Computed values

Q: What does r2SCAN+rVV10 give for ErPaS6Sr2 [P2_1/c, monoclinic]?
A: The m*_DOS (electrons) is 22 m0, the Nc at 300 K is 2.7e+21 cm⁻³, the energy separation between the two lowest conduction bands is 0.00 eV, the mh* is 2.8 m0, the DOS effective mass m*_DOS (holes) is 5.1 m0 and the Nv at 300 K is 2.9e+20 cm⁻³.

Q: What does r2SCAN+rVV10 give for Cl4GdH2Tm [P-6m2, hexagonal]?
A: The m*_DOS (electrons) is 18 m0, the Nc at 300 K is 1.9e+21 cm⁻³, the separation between the lowest conduction band and the next one of the same spin is 0.00 eV, the mh* is 2.6 m0, the DOS effective mass m*_DOS (holes) is 2.9 m0 and the Nv at 300 K is 1.2e+20 cm⁻³.